Simulation summary

- low-cristobalite SiO2 (101) facet terminated by single silanols at 4.9/nm², C atom (in C2H8NSi; bonded to 2 H, N and C) of the adsorbed product of the step O-SiH2(NEt2)* → O-SiH2(NHEt)* + CH2=CH2 (earlier: SiH2(NEt2)2 binds at O-H and loses NEt2 as HNEt2), coverage 0.61 per nm²: r²SCAN on r²SCAN+rVV10 geometries (remark: the product may have lower forms) net Bader charge of the carbon atom in the ground state 0.35 e, Bader charge on C in the core-hole state, including the charge of the hole -0.71 e, core-hole-induced increase in the adsorbate's Bader electron count (overestimates CT) 0.09
- gaseous SiMe3(NCO)⁻, doublet, anion of: (isocyanato)trimethylsilane: ωB97X-D3(BJ) (remark: the ion is at best metastable) ZPVE 3.323 eV